Computed values

A Ga atom (bonded to 4 O; 3.41 Å from the defect) at an O vacancy (charge 0; the missing O was bonded to 1 In and 2 Ga; nearest metals In at 1.2 Å, Ga at 1.6 Å, Ga at 3.2 Å, Ga at 3.3 Å and Ga at 3.4 Å) in amorphous multicomponent oxide with In, Ga and Zn cations in a mole ratio of 1:4:1 was studied in HSE06 on r2SCAN geometries (remark: such values missed their lab check; a learned potential made the glass; includes a lasting rearrangement of the glass), where its ⁷¹Ga quadrupole coupling C_Q (eQV_zz/h) equals -17.2 MHz.
Within LAK on r2SCAN geometries, a Ga atom (bonded to 5 O; to 4 O without the defect; 2.67 Å from the defect) at interstitial H (charge -1; as a hydroxyl; nearest metals Ga at 2.4 Å, Ga at 2.7 Å, Ga at 2.7 Å, Zn at 2.7 Å and Zn at 2.7 Å) in amorphous In-Ga-Zn oxide (In:Ga:Zn = 1:3:2) (remark: such values missed their lab check; a learned potential made the glass; metals trap two of the electrons, and in HSE06 such forms are almost never as stable as charge +1; includes a lasting rearrangement of the glass) is found to have a ⁷¹Ga quadrupole coupling C_Q (eQV_zz/h) of 19.1 MHz.